We ran r²SCAN on r²SCAN+rVV10 geometries on a surface Al atom (bonded to 3 O, and to F of the adsorbate; 0.2 Å above the adsorbate-free surface's top heavy atom; one of 2 alike) beside intact adsorbed hexafluoroacetylacetone (enol) on clean α-Al₂O₃(0001) slab (adsorbed at an areal density of 0.73/nm²) (remark: at best metastable, as a reacted form is lower; a bond of the surface opens) and found that its Bader charge of Al (ground state) is 2.48 e, its Bader charge of Al (with the core hole, counting its charge) is 2.97 e and its range of the initial-state Al 2p3/2 shifts over the like atoms (highest less lowest) is 0.17 eV.
We ran r²SCAN on r²SCAN+rVV10 geometries on a surface Al atom (bonded to 6 Ni and 4 Al, and to Cl of the adsorbate; 0.1 Å above the adsorbate-free surface's top heavy atom; one of 2 alike) beside intact adsorbed BCl3 on bare NiAl(110) (coverage 1.08 per nm²) and found that its Bader charge of Al (ground state) is 1.74 e and its Bader charge of Al (with the core hole, counting its charge) is 0.32 e.